Simulation summary

Ca3 Co2 O5 (R-3m)
functional: r2SCAN+U
theoretical density: 4.44 g cm⁻³
signed distance to the hull of all other phases (positive above): 44 meV atom⁻¹